Simulation summary

We ran r2SCAN on rhombohedral ScZr3F15 (space group R-3c, No. 167) and found that its electron mass (in the ab plane) is 17 m_e and its electron mass (along c) is 3.7 m_e. When Sc4Ga3Sn (space group Imm2) is calculated with r2SCAN, the colour CIELAB (L*) is 73, the colour CIELAB (a*) is 5, the colour CIELAB (b*) is 6 and the colour CIELAB (C*) is 8. We ran r2SCAN on YAuSe2 (space group Pc) and found that its mean electron mass is 0.27 electron masses. When orthorhombic CeAl2AmO6 (space group Imm2, No. 44) is calculated with HSE06, the calculated band gap is 1.9 eV. When tetragonal BaSe3 (space group P-42_1m, No. 113) is calculated with r²SCAN+rVV10, the mean electron mass is 0.57 electron masses. When Ac2ZrN2S2 (space group I4/mmm) is calculated with r²SCAN shifted to the HSE06 gap, the refractive index at long wavelengths is 2.64, the electronic permittivity is 6.95, the refractive index at 589 nm is 2.84, the birefringence at long wavelengths is 0.093, the birefringence at 589 nm is 0.074 and the onset of direct absorption at 1 per μm is 1.91 eV. When Ta3Cr8In (space group P3m1) is calculated with HSE06, the calculated band gap is 0.0 eV. When trigonal Rb3NaZn2H8 (space group P-3m1, No. 164) is calculated with r²SCAN shifted to the HSE06 gap, the refractive index at 589 nm (across c) is 1.75 and the refractive index at 589 nm (along c) is 1.74. We ran r²SCAN+U on SrMn(SeO4)2 (space group R-3) and found that its nearest neighbours (Se–O) is 1.65 Å, its nearest neighbours (Mn–O) is 2.19 Å and its nearest neighbours (Sr–O) is 2.88 Å. When rhombohedral Sr3Au4 (space group R-3, No. 148) is calculated with r2SCAN, the mean interband ε2 from 800 to 2500 nm is 24. When tetragonal BaMg4Ge2Si (space group P4/mmm, No. 123) is calculated with r2SCAN, the electrons per atom (filled shells, Ba 5p) is 6.0, the band centre from the Fermi level (filled shells, Ba 5p) is -13.73 eV, the electrons per atom (filled shells, Ge 4s) is 1.6, the band centre from the Fermi level (filled shells, Ge 4s) is -8.44 eV, the electrons per atom (filled shells, Ge 4p) is 4.1 and the band centre from the Fermi level (filled shells, Ge 4p) is -2.18 eV. When tetragonal ScAu2 (space group I4/mmm, No. 139) is calculated with r2SCAN, the permittivity at 633 nm (ε1) is 13 and the permittivity at 633 nm (ε2) is 20. We ran r²SCAN+rVV10 on hexagonal Sc3Sb2Te (space group P6_3/mmc, No. 194) and found that its field gradient Vzz (Sb) is 2.55 ×10²¹ V/m², its field gradient's asymmetry (Sb) is 0.00, its quadrupole coupling size (Sb) is 33.4 MHz, its highest NQR line (Sb) is 10.0 MHz, its field gradient Vzz (Te) is -1.77 ×10²¹ V/m² and its field gradient's asymmetry (Te) is 0.00. When orthorhombic La2Ni2Al (space group Immm, No. 71) is calculated with r2SCAN, the energy of formation is -0.4 eV per atom. When orthorhombic BaRhSi2 (space group Cmcm, No. 63) is calculated with r2SCAN, the energy of formation is -0.7 eV per atom. When rhombohedral NiGeF6 (space group R-3, No. 148) is calculated with r²SCAN+U, the mean Bader basin volume (Ni) is 8.7 Å³, the mean Bader basin volume (Ge) is 5.4 Å³ and the mean Bader basin volume (F) is 13.0 Å³. When the 121Sb Mössbauer parameters of tetragonal MgRh2Sb (space group I4/mmm, No. 139) is calculated with r2SCAN, the isomer shift against InSb (Sb) is 3.11 mm/s, the quadrupole coupling (Sb) is 1.76 mm/s, the field gradient Vzz (Sb) is -4.01 ×10²¹ V/m² and the field gradient's asymmetry (Sb) is 0.00. We ran r²SCAN+rVV10 on triclinic C16H8Cl3Cu2N4S4Se4 (space group P-1, No. 2) and found that its mean Bader charge (Cu) is 0.73 e, its mean Bader charge (C) is 0.09 e, its mean Bader charge (N) is -1.28 e, its mean Bader charge (H) is 0.14 e, its mean Bader charge (Se) is 0.48 e and its mean Bader charge (S) is 0.30 e. When NaBi(SO4)2 (space group P21/m) is calculated with r2SCAN, the mean Bader charge (Na) is 0.92 e, the mean Bader charge (Bi) is 2.20 e, the mean Bader charge (S) is 4.07 e and the mean Bader charge (O) is -1.41 e. When hexagonal Rh2Ta9S6 (space group P-62m, No. 189) is calculated with r2SCAN, the bulk modulus is 137 GPa. We ran r2SCAN on orthorhombic Y2AuGe (space group Amm2, No. 38) and found that its states at Fermi level with spin-orbit coupling is 0.31 per eV per atom. When Sr3Pd4As4 (space group Immm) is calculated with r2SCAN, the nearest neighbours (Pd–As) is 2.47 Å, the nearest neighbours (Sr–As) is 3.27 Å and the nearest neighbours (Sr–Pd) is 3.28 Å. We ran r2SCAN on orthorhombic ScAuSi (space group Pnma, No. 62) and found that its mean Bader basin volume (Sc) is 11.1 Å³, its mean Bader basin volume (Au) is 23.1 Å³ and its mean Bader basin volume (Si) is 17.9 Å³. We ran r2SCAN on NdPuZn2Sb2O2 (space group P4mm) and found that its nearest neighbours (Pu–O) is 2.34 Å, its nearest neighbours (Nd–O) is 2.39 Å and its nearest neighbours (Zn–Sb) is 2.70 Å.